[r2SCAN+rVV10] InZnGdSe3 (space group Cmcm): Zn NQCC (absolute value) = 9.16 MHz, highest Zn NQR frequency = 2.71 MHz, principal component of the electric field gradient at the indium site = -1.35 ×10²¹ V/m², EFG asymmetry (In) = 0.86, In NQCC (absolute value) = 25.2 MHz, highest In NQR frequency = 3.94 MHz
[r2SCAN] C14 Laves phase Mn2Th (space group P63/mmc): μ_0M_s = 0.029 T, P(E_F) = -1 %
[r2SCAN] BaNiCuSb2 (space group I-4m2): Ni NQCC (absolute value) = 1.04 MHz, highest Ni NQR frequency = 0.518 MHz, principal component of the electric field gradient at the copper site = -0.27 ×10²¹ V/m², EFG asymmetry (Cu) = 0.00, Cu NQCC (absolute value) = 1.43 MHz, highest Cu NQR frequency = 0.714 MHz
[r2SCAN] Rh5Ru (space group P4/mmm): modulus of rigidity = 175 GPa, modulus of elasticity = 438 GPa, Poisson's ratio ν = 0.25, crystallographic density D_x = 12.5 g cm⁻³, bulk modulus under hydrostatic loading = 291 GPa, Ranganathan–Ostoja-Starzewski anisotropy index = 0.24
[r2SCAN] Ga2PdNiLa (space group P4/nmm): resistivity × MFP, worst axis = 27.4 ×10⁻¹⁶ Ω m²
[r2SCAN] RuHfSc4 (space group P4/mmm) (remark: metallic, and in good metals electrons carry most of the heat): κ_el at 300 K from the Wiedemann–Franz relation = 7.9 W/(m K), B/G ratio = 2.03, compressional wave velocity = 4.67 km/s, v_t = 2.54 km/s, average elastic wave velocity v_m = 2.84 km/s, Debye temperature θ_D = 302 K, κ_L,min = 0.69 W/(m K)
[r2SCAN] CaPdGa2Al (space group Imm2): mean atomic volume = 19.1 Å³/atom
[r2SCAN] Ra2AcBiO6 (space group R-3): energy offset between the first and second valence bands = 0.00 eV
[r2SCAN] Ir3TaY2 (space group P63/mmc) (remark: metallic, and in good metals electrons carry most of the heat): B/G ratio = 2.62, compressional wave velocity = 4.54 km/s, v_t = 2.29 km/s, average elastic wave velocity v_m = 2.56 km/s, Debye temperature θ_D = 287 K, κ_L,min = 0.72 W/(m K)
[r2SCAN] Sc4AsSeS2 (space group P2/m): mean atoms-in-molecules (AIM) basin volume for Sc = 11.0 Å³, mean atoms-in-molecules (AIM) basin volume for As = 28.9 Å³, mean atoms-in-molecules (AIM) basin volume for Se = 28.5 Å³, mean atoms-in-molecules (AIM) basin volume for S = 25.4 Å³
[r2SCAN] Li3Pu2TiS6 (space group C2/m): closest Li–S contact distance = 2.55 Å, closest Ti–S contact distance = 2.55 Å, closest Pu–S contact distance = 2.76 Å
[r2SCAN+U] Mn4LiK11O16 (space group I-42m): mean atoms-in-molecules (AIM) basin volume for K = 19.6 Å³, mean atoms-in-molecules (AIM) basin volume for Li = 2.9 Å³, mean atoms-in-molecules (AIM) basin volume for Mn = 7.8 Å³, mean atoms-in-molecules (AIM) basin volume for O = 17.7 Å³
[r2SCAN+rVV10] PtSO4 (space group Cc): closest S–O contact distance = 1.48 Å, closest Pt–O contact distance = 2.00 Å
[r2SCAN] Zn3PrP3 (space group P63/mmc): average Bader charge of Pr = 1.72 e, average Bader charge of Zn = 0.66 e, average Bader charge of P = -1.23 e
[HSE06] Ag2TeS3 (space group C2/c): calculated band gap E_g = 0.51 eV
[r2SCAN+rVV10] ZrPdSe2 (space group P21/c): closest Pd–Se contact distance = 2.50 Å, closest Zr–Se contact distance = 2.66 Å
[HSE06] PuAcLa2O8 (space group P2/m): calculated smallest valence-to-conduction band separation at the same k-point = 2.10 eV
[r2SCAN+rVV10] CsH2ICl8 (space group P-1): principal component of the electric field gradient at the cesium site = 2.13 ×10²¹ V/m², EFG asymmetry (Cs) = 0.94, Cs NQCC (absolute value) = 0.176 MHz, highest Cs NQR frequency = 0.034 MHz, principal component of the electric field gradient at the hydrogen site = 2.28 ×10²¹ V/m², EFG asymmetry (H) = 0.01
[r2SCAN] InK6O4 (space group P63mc): σ_abs/V for a small spherical nanoparticle in water at λ = 400–700 nm = 2.8 μm²/μm³, σ_abs/V for a small spherical nanoparticle in water at λ = 700–1350 nm = 18 μm²/μm³
[r2SCAN] Bi3Ba4F17 (space group P1): effective mass of holes at 7° to the a-axis = 5.1 m₀, hole effective mass at 6° from [01−1] = 7.2 m₀, hole effective mass at 12° from [1−1−1] = 21 m₀
[r2SCAN+rVV10] C15H16N5O3 (space group P-1): N 2p electron count per atom (filled states) = 3.0, mean energy of the filled nitrogen 2p states measured from the valence band edge = -5.22 eV
[r2SCAN] Ag2SrGe2 (space group I4/mmm): optical dielectric constant (real part, 633 nm) = 1.6, imaginary part of the dielectric function at 633 nm = 7.5
[r2SCAN] U3Si2C2 (space group I4/mmm): density of states at the Fermi energy = 0.55 per eV per atom
[r2SCAN] SnKCsO3 (space group Cmcm): mean atoms-in-molecules (AIM) basin volume for Cs = 35.6 Å³, mean atoms-in-molecules (AIM) basin volume for K = 18.6 Å³, mean atoms-in-molecules (AIM) basin volume for Sn = 12.2 Å³, mean atoms-in-molecules (AIM) basin volume for O = 17.5 Å³
[r2SCAN] CaCo2Zn (space group R3m): average interband ε₂ between 800 and 2500 nm = 24
[r2SCAN] CdCa2N2 (space group I4/mmm): m_e* (∥ ab) = 0.57 m₀
[r2SCAN] SrH2F4 (space group Fddd): energy offset between the first and second valence bands = 0.00 eV
[r2SCAN+U] Ni3OF5 (space group P21): m_e* = 39.00 m₀
[r2SCAN+rVV10] CrCuTl2Se4 (space group C2/c): Cu atomic magnetic moment μ(Cu) = -0.11 μ_B, Cr atomic magnetic moment μ(Cr) = 1.58 μ_B
[r2SCAN+rVV10 shifted to the HSE06 gap] Al2Si2O5(OH)4 (space group Cc): static refractive index n(0) = 1.55, high-frequency dielectric constant = 2.40, refractive index at 589 nm = 1.56, optical anisotropy Δn in the long-wavelength limit = 0.021, Δn(589 nm) = 0.021, Abbe value = 90; vs experiment: refractive index = 1.563 (dickite, at 589 nm), size of the birefringence = 0.006 (nacrite)
[r2SCAN] W2LaLiO8 (space group P-1): m_e* = 8.30 m₀
[r2SCAN] Pd2IrMg6 (space group P-3m1): interband ε_2 at 3 eV = 8.1, interband ε_2 at 5 eV = 4.3